Crystal, Case, Functional, Remark, Thermochemical threshold E_th(0 K) [eV]
gas-phase ion-pair formation e⁻ + Hthd → (CH3)2CC(OH)CHC(O)C(CH3)3⁺ (rearranged) + CH3⁻ + e⁻, "parent molecule: 2,2,6,6-tetramethyl-3,5-heptanedione (enol)", ωB97M-V//ωB97X-D3(BJ), not checked against measurements, 8.75
ionizing collision of an electron with a free CClBr2I molecule producing CClBr2 + I⁺ + 2e, -, PBE0-D3(BJ)//ωB97X-D3(BJ), -, 11.91
reaction Co(SiH3)(CO)3(g) + e⁻ → Co(SiH3)(CO)2⁻(g) + CO(g), -, B2GP-PLYP-D3(BJ)//ωB97X-D3(BJ), not checked against measurements; the double hybrid and the other functionals disagree; spin-contaminated, 2.11
gas-phase dissociative ionization e⁻ + Ni(CO)2(thf) → Ni(CO)(thf) + CO⁺ + 2 e⁻, thf: tetrahydrofuran, PBE0-D3(BJ)//ωB97X-D3(BJ), not checked against measurements, 15.35
electron-impact ion-pair formation from gas-phase TiClBr2 giving TiClBr⁺ and Br⁻, -, r²SCAN-D4//ωB97X-D3(BJ), not checked against measurements, 8.57
dissociative attachment process e + CoClBr → Br + CoCl⁻ in the gas phase, -, PBE0-D3(BJ)//ωB97X-D3(BJ), not checked against measurements, 2.24
the gas-phase dissociative ionization e⁻ + ScCl3(OH2) → ScCl3 + H2O⁺ + 2 e⁻, -, CCSD(T)//ωB97X-D3(BJ), not checked against measurements, 13.85
electron-impact ion-pair formation from gas-phase ReOCl2 giving ReOCl⁺ and Cl⁻, -, r²SCAN-D4//ωB97X-D3(BJ), not checked against measurements, 9.70
the gas-phase dissociative ionization e⁻ + Ni(CO)2(N2) → Ni(CO)(N2)⁺ + CO + 2 e⁻, -, PBE0-D3(BJ)//ωB97X-D3(BJ), not checked against measurements; the double hybrid and the other functionals disagree, 8.68
gas-phase dissociative electron attachment e⁻ + SiF3(NHtBu) → SiF3⁻ + NHtBu, -, B2GP-PLYP-D3(BJ)//ωB97X-D3(BJ), not checked against measurements, 2.54
gas-phase dissociative ionization e⁻ + InH(NMe2) → In(NMe2) + H⁺ + 2 e⁻, -, PBE0-D3(BJ)//ωB97X-D3(BJ), not checked against measurements, 14.69
the gas-phase ion-pair formation e⁻ + HfF4(NCMe) → HfF3(NCMe)⁺ + F⁻ + e⁻, NCMe: acetonitrile, r²SCAN-D4//ωB97X-D3(BJ), not checked against measurements, 9.05